Calculated properties

Crystal; Symmetry; Case; Functional; Remark; Energy of formation [eV]
orthorhombic CoCrFeO4; No. 74; neutral H_i defect, relative to the pure elements, supercell of 28 atoms; PBEsol; "not the ground state; doubtful"; 0.83